HISS run on beta-SnSe [Cmcm], at 2 GPa finished: calculated Eg = 0.41 eV; vs experimental value: SnSe (orthorhombic distorted rock salt) at ambient pressure: band gap = 0.9 eV (300 K, indirect)
PBEsol run on CoAsO₄ [#10] finished: calculated Eg = 1.04 eV
LAK run on VSi4C5 [R3m] finished: calculated Eg = 0.00 eV
BEEF-vdW run on Zn₆CuRuSr₂ [#12], +1% (001) biaxial strain finished: calculated Eg = 0.00 eV